Simulation summary

1. Ga5 In2 Sb7 (space group R3m), neutral In vacancy (V(In)) (site 2 of 2), 42-atom host supercell, chemical potentials taken from the elemental phases: r²SCAN+D3(BJ)-ATM (remark: doubtful: it includes the strain energy of another functional's geometry) E_form 2.02 eV
2. Al2 Cu1 Ni3(101) surface (space group P4/mmm), 8.2 Å thick film: HISS work function 4.19 eV
3. Bi3Te2Se (space group P-3m1), Sb substituting for Bi (site 2 of 3), 1 in 18: mBEEF computed occupied-unoccupied gap 0.000 eV
4. Mo1 Ta3 W2(010) surface (space group Cmmm), 20.3 Å thick film: AM05 work function 4.31 eV
5. Ag8 Ni1 (space group I4/mmm): EAM (force field) (remark: without LO-TO splitting) maximum zone-center phonon frequency (no LO-TO splitting) 165 cm^-1
6. La2 Mg4 Pd1 Pt1 (space group Amm2): SevenNet-l3i5 (machine-learned potential) enthalpy of formation -0.63 eV atom⁻¹
7. Mg3Se2S (space group Pm): r2SCAN atomic volume 24.9 Å^3/atom
8. Mo1 Nb3 W2(110) surface (space group P4mm), 9.0 Å thick film: optB88-vdW N(E) within ~0.2 eV of E_F 0.860 states/eV per atom
9. La2CuAuIn6 (space group Amm2): HSE06 N(E) within ~0.4 eV of E_F 0.277 states/eV per atom, arithmetic mean of the Voigt and Reuss shear moduli 31.00 GPa, Young's modulus E in the Hill approximation 80.87 GPa, highest Γ-point phonon frequency of the simulation cell 218.5 cm^-1, VRH Poisson's ratio 0.304, polycrystalline longitudinal sound velocity 3.660 km s⁻¹
10. Ge1 O6 Si2(010) surface (space group C2/c), 11.1 Å thick film: r2SCAN γ_surf 2.13 J m⁻²
11. Se2 Te4 W3 (space group P-6m2): LDA computed maximum gap around the Fermi energy 0.464 eV, computed occupied-unoccupied gap 0.464 eV
12. HfPd4Te5Se5 (space group P3m1): optB88-vdW N(E) within ~0.4 eV of E_F 0.440 states/eV per atom